Calculated properties

Crystal	Case	Theory	Remark	Saturation coverage (until sites run out or further molecules gain over 0.5 eV less than the first) [molecules per nm²]
amorphous HfO₂ with 6.7 OH/nm²	inhibitor layer of FC6H4NH2 (bound by FC6H4NH2 + OH* → C6H5NF* + H2O), surface cell area 1.19 nm²	ωB97M-V//r2SCAN+rVV10	r2SCAN+rVV10 missed its lab check on layers' densities and losses; one patch of a glass that a learned potential made	4.2